MgCaC2N4 (R-3m) by PET-OMat-S (machine-learned potential) → G_Hill 20.36 GPa, Hill-averaged Young's modulus 56.12 GPa, c11 100.6 GPa, c12 39.54 GPa, c13 53.73 GPa, c33 267.4 GPa